Q: What does r²SCAN give for Au2Y [Cmcm]?
A: The real relative permittivity (n² − k²) at 633 nm is -12 and the dielectric loss factor ε″ at 633 nm wavelength is 11.

Q: What does r²SCAN give for GaPt6Mn [P4/mmm]?
A: The absolute local spin moment on Mn including SOC is 4.07 Bohr magnetons and the net spin moment with SOC is 4.54 μB per formula unit.

Q: What does r²SCAN give for Ga2Pt2Sr [I4/mmm]?
A: The cell volume per atom is 19.5 Å3/atom.

Q: What does r²SCAN give for IrSi3P3 [P21]?
A: The cell volume per atom is 16.7 Å3/atom.

Q: What does r²SCAN give for In5Mg3 [I4/mmm]?
A: The volume-normalized absorption cross section of a small nanosphere in water (400–700 nm) is 4.7 μm²/μm³ and the volume-normalized absorption cross section of a small nanosphere in water (700–1350 nm) is 1.4 μm²/μm³.

Q: What does r2SCAN+U give for CrMgSF5 [P1]?
A: The ΔE_f is -2.71 eV atom⁻¹.

Task: estimate the r²SCAN result for TaCdO3F [P21/m].
Answer: main component V_zz of the EFG tensor at Cd -13.3 ×10²¹ V/m², cadmium electric field gradient (EFG) asymmetry parameter 0.70, main component V_zz of the EFG tensor at Ta 9.63 ×10²¹ V/m², tantalum electric field gradient (EFG) asymmetry parameter 0.15, size of the Ta NMR quadrupolar coupling C_Q 738 MHz and maximum tantalum nuclear quadrupole resonance (NQR) frequency 158 MHz

Q: What does r²SCAN give for CoLaAsN [P4/nmm]?
A: The mean Bader effective charge Q_B of La is 1.78 e, the mean Bader effective charge Q_B of Co is -0.02 e, the mean Bader effective charge Q_B of As is -0.11 e and the mean Bader effective charge Q_B of N is -1.65 e.

Q: What does r2SCAN shifted to the HSE06 gap give for KClO3 (potassium chlorate) [Pnma]?
A: The refractive index n_a at 589 nm is 1.53, the n_b(589 nm) is 1.64 and the index of refraction along c at a wavelength of 589 nm is 1.58.
Measurements on KClO3 (monoclinic, P21/m) find a refractive index of 1.409 (at 589 nm, lower of two listed indices).

Q: What does r2SCAN shifted to the HSE06 gap give for ZnCrO4 (zinc chromate) [C2/m]?
A: The refractive index for 589 nm light polarised at an angle of 17° to the a-axis is 2.31, the n_b(589 nm) is 2.32 and the refractive index (589 nm, 32° from c) is 2.35.

Task: estimate the r²SCAN result for Rh [Fm-3m].
Answer: shear modulus 162 GPa, elastic modulus 409 GPa, negative ratio of transverse to axial strain 0.26, mass per unit volume 12.5 g/cm^3, B 284 GPa and A_U 0.27
In experiments on it, the shear modulus is 148.9 GPa (polycrystal, 293 K), the Young's modulus is 379 GPa (fcc), the Poisson's ratio is 0.26 (fcc), the density is 12420 kg/m³ (fcc) and the bulk modulus is 270.4 GPa (300 K).

Q: What does r²SCAN give for AlGaFe [I4mm] (remark: With all its spins parallel, the crystal lies 140 meV per spin above this order in r2SCAN, which is far less than in the model. So its spins don't follow the model, and none of these values can be relied on)?
A: The average spin moment per Fe atom including induced moments is 0.83 Bohr magnetons.